First-principles data

| crystal | symmetry | case | method | remark | result |
|---|---|---|---|---|---|
| the aqueous equilibrium [Pb(C6H6O7)(H2O)5] ⇌ [Pb(C6H5O7)(H2O)2]⁻ + 3 H2O + H⁺ | - | ligand, in any protonation state: citrate | ωB97M-V/SMD//B3LYP-D4 with 12 explicit outer waters | this method missed its lab check; the method's mean absolute error on like measurements is 1.6 log units | pK_a at 25 °C 3.1; standard reaction free energy ΔG° at 25 °C 17.5 kJ/mol |
| HfZrO4 | Pc | W on Hf's site, polar orthorhombic phase, Hf and Zr in alternate (001) planes, charge 0, spin 1, about C1 symmetry, nucleus: Zr with 7 O at 2.04 to 2.26 Å, 3.44 Å from the atom with the most spin | PBEsol on HSE06 geometries | not checked against measurements | ⁹¹Zr quadrupole coupling constant CQ 20.2 MHz |